At the DFT-LDA level, ordered TaPtS0.5Se3.5 (Pm, no. 6) shows a density of states within about 0.4 eV of the Fermi level of 0.368 states/eV per atom.